Calculated properties

r2SCAN-D4//ωB97X-D3(BJ) gives the gas-phase dissociative ionization e⁻ + MoO2Cl2(OMe2) → MoOCl2(OMe2)⁺ + O + 2 e⁻ (remark: not checked against measurements) a thermochemical onset at 0 K of 13.22 eV.

harmonic transition-state theory on optB88-vdW//rev-vdW-DF2 predicts that the loss of one H atom from adsorbed CH3CH to the Al/Co-terminated CoAl(110) surface, leaving CH3C* and H* (remark: the same calculation in rev-vdW-DF2 missed its lab check on barriers) has a log₁₀ of the forward rate constant kf (s⁻¹) at 200 °C of 13.0, a log₁₀ of the forward rate constant kf (s⁻¹) at 300 °C of 12.9, a log₁₀ of the forward rate constant kf (s⁻¹) at 400 °C of 12.9 and a 300 °C reverse rate constant per site at unit coverages, log10(k/s⁻¹) of 5.2.

LAK on r2SCAN geometries gives a Ga atom (bonded to 4 O; to 5 O without the defect; 2.17 Å from the defect) at an O vacancy (charge +2; the missing O was bonded to 1 In and 3 Ga; nearest metals Ga at 2.2 Å, In at 2.3 Å, Ga at 2.5 Å, Ga at 2.6 Å and Ga at 3.0 Å) in amorphous multicomponent oxide with In, Ga and Zn cations in a mole ratio of 1:3:2 (remark: such values missed their lab check; a learned potential made the glass) a ⁷¹Ga quadrupolar coupling constant C_Q of -13.6 MHz.

harmonic transition-state theory on r2SCAN+rVV10//rev-vdW-DF2 predicts that the dissociation of adsorbed SiHF3 into adsorbed SiF3 and H on Rh(211) (remark: the same calculation in rev-vdW-DF2 missed its lab check on barriers; the path may rise further; it probably has a faster way to split; only an estimate, as no saddle converged; the slab's lower magnetic state isn't used) has a log₁₀ of the forward rate constant kf (s⁻¹) at 200 °C of 11.4, a log₁₀ of the forward rate constant kf (s⁻¹) at 300 °C of 11.6, a log₁₀ of the forward rate constant kf (s⁻¹) at 400 °C of 11.7, a 300 °C reverse rate constant per site at unit coverages, log10(k/s⁻¹) of -2.7 and a log₁₀ of the surface reaction probability per collision from the gas phase at 300 °C of -0.7.

r2SCAN+rVV10 on rev-vdW-DF2 geometries gives one Rh atom on free-standing monolayer 1H-TaS2 with O in place of one S of the upper face (remark: not checked against measurements; a trap on the path costs more to leave; noisy, as this method makes the sheet falsely magnetic) an energy barrier for penetration through the sheet from above, measured from the landing site of 2.15 eV and a bottom-to-top penetration barrier (Eb) from the as-landed adsorbed state of 2.73 eV.

HSE06 on r2SCAN geometries predicts that a metal with a share of the trapped electrons at an O vacancy (charge 0) in amorphous multicomponent oxide with In, Ga and Zn cations in a mole ratio of 5:1:3 (remark: such values missed their lab check; a learned potential made the glass; some sites may ionize in a larger cell) has a mean absolute ⁶⁷Zn NQCC (C_Q) across 5 sites where that atom is Zn of 24.3 MHz, a lower end of the range of ⁶⁷Zn C_Q magnitudes across 5 sites occupied by zinc of 10.7 MHz, a ⁶⁷Zn C_Q magnitude (max of 5 Zn sites) of 31.4 MHz and a variability (1 SD) in the magnitude of the ⁶⁷Zn QCC (C_Q) across 5 Zn-occupied sites of 8.7 MHz.

harmonic transition-state theory on RPBE//rev-vdW-DF2 predicts that the formation of Ti(CH3CH(CH2)CH3)Cl3* and Al(CH3CH(CH2)CH3)2Cl* from TiCl3* and Al(CH3CH(CH2)CH3)3Cl* on the Al-terminated (110) facet of Al3Ti (remark: only an estimate, as no saddle converged) has a log₁₀(k1/s⁻¹), forward step, per site with θ = 1 for each adsorbed reactant, T = 200 °C of 1.3, a log₁₀(k1/s⁻¹), forward step, per site with θ = 1 for each adsorbed reactant, T = 300 °C of 3.2, a log₁₀(k1/s⁻¹), forward step, per site with θ = 1 for each adsorbed reactant, T = 400 °C of 4.4 and a 300 °C reverse rate constant per site at unit coverages, log10(k/s⁻¹) of 3.3.

transition-state theory on r2SCAN+rVV10 predicts that MoO2Cl2 adsorbed on a full inhibitor layer of acetic acid (bound by AcOH → C2H3O2* + ½ H2; 7.4 per nm²), less one molecule per cell, on bare W(110) surface (1.48 nm² cell, gas at 10 Pa) (remark: not checked against measurements; the inhibitors move aside, over an unknown barrier; with estimated vibrations) has a base-10 logarithm of the equilibrium fractional coverage of the intact adsorbate at 400 °C, without reactions of -2.9.

r2SCAN+rVV10 gives an isolated Mo adatom on Cu(111) covered with 0.25 ML of Cl (remark: functionals disagree on its spin; the added element's arrangement is assumed) a minimum adatom–Cl distance at the TS of the lowest-barrier hop of 2.40 Å, an adatom height at the transition state of the easiest hop, relative to the clean surface's outermost atom of 0.21 Å, a net Bader charge at the saddle point of the lowest-energy hopping path of 1.02 e and a magnitude of the adatom's Hirshfeld spin moment at the transition state of the lowest-barrier hop of 3.17 μB.

r2SCAN+rVV10 gives H2 adsorbed on a-Al2O3 (7.2 OH/nm²) after the reaction O-H* + Mo(NtBu)2(NMe2)2 → O-Mo(NtBu)2(NMe2)* + HNMe2 (2.22 nm² cell) (remark: one patch of a glass that a learned potential made; the precursor's own reaction is doubtful; the slab has a lower form) a change in the cell's dipole moment on adsorption (positive if its positive end points outward) of 0.02 e Å, a ΔE_ZPE of adsorption of 0.07 eV and an entropy change upon adsorption within the harmonic approximation, T = 250 °C, p = 1 bar of -76 J/(mol K).

LC-ωPBE-D3(BJ)/SMD//B3LYP-D4 gives the aqueous cleavage of the Si-Si bond of Si(SiH3)2(OH)-SiH3 (a cluster model of silicon) by HF with acetic acid (3 further explicit waters, etchant at 1 mol/L, its parts already together, associative path) (remark: this method missed its lab check; the change with temperature is unreliable) a log10 of the pseudo-first-order Eyring rate constant per bond in s⁻¹ at 80 °C and 1 mol/L preassociated etchant of -3.7.

RPBE//r2SCAN+rVV10 gives the removal of one surface atom as NO(g) on initially bare TiN(100), after replacing 5.6 N per nm² by O (0.71 nm² cell) (remark: not checked against measurements; an upper bound; r2SCAN+rVV10's magnetism here may be an artefact) an E_rem, lowest value among the sites found, any ligands sourced from the surface of 9.20 eV.

PBE0-D3(BJ)//ωB97X-D3(BJ) gives the ionizing collision of an electron with a free SiClI2 molecule producing SiI2 + Cl⁺ + 2e (remark: not checked against measurements) a thermochemical onset at 0 K of 16.06 eV.

r2SCAN-D4//ωB97X-D3(BJ) predicts that the gas-phase reaction Al(CH3CH(CH3)O)(CH3)2 + Si(O)(OSiH3)2 → Al(OSi(OSiH3)2(OCH(CH3)2))(CH3)2 (second reactant: a molecular model of a silanone, which is an Si=O; surface modeled: silica) (remark: not checked against measurements; the new group bends back onto the metal, which a surface may not allow) has an enthalpy change of the reaction at 298 K of -338.9 kJ/mol.

rev-vdW-DF2//r2SCAN+rVV10 gives the reaction SiH3CH3(g) → SiH3* + CH3* (dissociative adsorption) at neighbouring atoms of two dimers in one row (bare Ge and bare Ge) on Si(001)-(2×1):H surface, apart from the reacting sites (2.36 nm² cell) (remark: not checked against measurements) a ΔE_ads before reaction (negative if bound) of -0.56 eV and a reaction energy ΔE, separated reactants → product of -1.80 eV.

HISS gives H_i in the interfacial region of Si4O5N2 on Si(001) (1.3 Å into the Si from interface 1, bonded to 1 Si at charge +1, bonded to 1 Si at charge -1) (remark: one site in one model; includes a wider rearrangement of the stack; not converged with the cell's size; its depth differs with its charge; the same calculation in HSE06 missed its lab check) a trap energy ET − EV for the +1/-1 transition, referenced to the Si valence band of 0.76 eV.